Simulation summary

LaO₂TeY (I4mm, no. 107), -2.4% biaxial strain in the (001) plane by BLYP → computed smallest direct gap 2.248 eV
Ge₇Si (P-4m2, no. 115), +2% uniaxial strain along [100] by DFT-r2SCAN → lowest optical phonon at the zone centre (negative if imaginary) 75.85 cm⁻¹
CaLaTe₄Y₂ (Imma, no. 74), Imma order with 62% unlike pairs by PET-OMat-S (machine-learned potential) → bulk modulus 52 GPa
BaRh₂Sn (P6₃/mmc, no. 194), -3% biaxial strain in the (10-10) plane by DFT-HSE06 → density of states within about 0.2 eV of the Fermi level 0.307 states/eV per atom, energy relative to the unstrained cell 16.04 meV/atom, mean in-plane stress, positive in tension -3.695 GPa
FePtTaTi (F-43m, no. 216) by DFT-PBEsol (remark: without LO-TO splitting) → highest zone-center phonon 220 cm⁻¹
Fe₂Ge₂Y (I4/mmm, no. 139), +2.25% biaxial strain in the (001) plane, other dimensions held by DFT-r2SCAN (remark: doubtful: it relaxed to a cell whose proportions differ from the given one's by over 8%) → magnetic moment 1.07 μB per atom
Al6Te7Se (Pm) by r²SCAN+D3(BJ) → lattice constant a 7.010 Å, lattice constant b 3.955 Å, lattice constant c 13.56 Å, density 5.074 g/cm³, mean distance to the nearest neighbour 2.663 Å, β of the conventional cell 99.27 °
Al₅Co₂Ta (I4/mmm, no. 139) by BLYP (remark: doubtful: it includes the strain energy of another functional's geometry) → formation energy -0.42 eV per atom